First-principles data

MACE-MPA-0 (machine-learned potential) predicts that Fe3CoPt2Ni6 (Pm) has a transverse elastic wave velocity in the polycrystal of 2.819 km s⁻¹ and a Debye temperature derived from elastic moduli of 408.7 K. PET-OMat-S (machine-learned potential) predicts that Co8Al3Si5 (P1) has a transverse elastic wave velocity in the polycrystal of 4.097 km s⁻¹ and a Debye temperature derived from elastic moduli of 605.5 K. PBEsol predicts that Na6H2Cl3F (Cm) has a transverse elastic wave velocity in the polycrystal of 2.626 km s⁻¹ and a Debye temperature derived from elastic moduli of 331.9 K. PBEsol gives LaTlInBiSe4 (P2/m) a transverse elastic wave velocity in the polycrystal of 1.697 km s⁻¹ and a Debye temperature derived from elastic moduli of 182.0 K. MACE-MPA-0 (machine-learned potential) predicts that LaY2Ni2Au2 (P-1) has a transverse elastic wave velocity in the polycrystal of 1.633 km s⁻¹ and a Debye temperature derived from elastic moduli of 193.9 K. MACE-MPA-0 (machine-learned potential) gives Sn2SO3 (R-3m) a transverse elastic wave velocity in the polycrystal of 2.567 km s⁻¹ and a Debye temperature derived from elastic moduli of 330.4 K. MACE-MPA-0 (machine-learned potential) gives Ba6Zn2HgIn3 (Immm) a transverse elastic wave velocity in the polycrystal of 1.738 km s⁻¹ and a Debye temperature derived from elastic moduli of 171.6 K. MACE-MPA-0 (machine-learned potential) predicts that Sn2TeSeO10 (C2) has a transverse elastic wave velocity in the polycrystal of 2.208 km s⁻¹ and a Debye temperature derived from elastic moduli of 291.8 K.